Computed values

## NbVO4 (#14)
r2SCAN+U results
average volume of niobium atoms by Bader partitioning: 9.1 Å^3
average volume of vanadium atoms by Bader partitioning: 7.7 Å^3
average volume of oxygen atoms by Bader partitioning: 12.1 Å^3

## sodium trifluorocuprate (NaCuF3) (#14)
r2SCAN+U results
average volume of sodium atoms by Bader partitioning: 8.0 Å^3
average volume of copper atoms by Bader partitioning: 8.9 Å^3
average volume of fluorine atoms by Bader partitioning: 13.7 Å^3